Calculated properties

PBEsol predicts that monoclinic ordered Hg₀.₅Zn₀.₅O [C2, No. 5] has a density of 8.602 g cm⁻³, a mean nearest-neighbour (NN) spacing of 2.045 Å and an average distance between Hg and its 4 nearest neighbours of 2.267 Å.
r2SCANh gives half-Heusler TiPtGe [F-43m] a theoretical E_g of 1.73 eV.